DFT results

With r²SCAN+rVV10, we obtain for a (110)-oriented ScTe4 surface [P4/mcc] a surface energy of 0.29 J/m².
With DFT (r2SCAN), we obtain for a (0001)-oriented Hf2InK2N3O2 surface [R-3m] (remark: may be polar) a surface energy of 0.86 J/m².
With r²SCAN+rVV10, we obtain for a (310)-oriented Cd3Se4Zn surface [P-43m] (remark: perhaps lowered by a distortion) a surface energy of 0.62 J/m².
With r²SCAN+rVV10, we obtain for a (102)-oriented AgAlSeTe surface [I212121] a surface energy of 0.50 J/m².
Calculations on a (20-3)-oriented As4O12Si3 surface [C2] with DFT (r2SCAN) yield a surface energy of 0.67 J/m².
Calculations on a (110)-oriented GaNSc3 surface [Pm-3m] with DFT (r2SCAN) yield a surface energy of 1.82 J/m².
With DFT (r2SCAN), we obtain for a (010)-oriented AsCdSb surface [Pna21] a surface energy of 0.45 J/m².
Calculations on a (011)-oriented BCdCuS3 surface [Cc] with r²SCAN+rVV10 yield a surface energy of 0.58 J/m².
Calculations on a (100)-oriented LaSeTeTl surface [F-43m] with DFT (r2SCAN) yield a surface energy of 0.29 J/m².
With DFT (r2SCAN), we obtain for a (100)-oriented Al2B2GeO12Zr2 surface [C2] a surface energy of 1.19 J/m².
Calculations on a (010)-oriented CoMnZn2 surface [Immm] with DFT (r2SCAN) yield a surface energy of 1.68 J/m².
With r²SCAN+rVV10, we obtain for a (11-1)-oriented Br2ClI3NbTl surface [Cc] a surface energy of 0.13 J/m².